DFT results

Calculations on MnSn$_{2}$S$_{2}$Cl$_{2}$ in C2/m, no. 12 with r2SCAN+rVV10 yield a mean atomic volume of 25 A^3/atom.